r2SCAN meta-GGA gives a Ca₂GaPd₂(010) slab (C2/c, no. 15) (5.6 Å thick film) an electron work function of 3.12 eV.

PBE0 predicts that neutral interstitial Xe in HfO₅W (C2/m, no. 12) (simulation box of 28 atoms) has a computed width of the largest electronic gap close to EF of 3.476 eV and a computed occupied-unoccupied gap of 3.476 eV.

HISS gives a C dopant on a N site in Co₃NRh (Pm3̄m, no. 221) (1 out of 8) a highest spin magnetic moment among all atomic sites of 2.167 μ_B.

r2SCAN meta-GGA gives an In dopant on a Sn site (site 3 of 3) in Mn₆ScSn₆ (P6/mmm, no. 191) (1 out of 18) an electronic DOS in a window of about ±0.4 eV centered on the Fermi energy of 0.680 states/eV per atom, an electron spin polarization in an energy window around EF of -44.30 %, a net spin magnetic moment per cell of 61.28 μ_B and a highest spin magnetic moment among all atomic sites of 3.751 μ_B.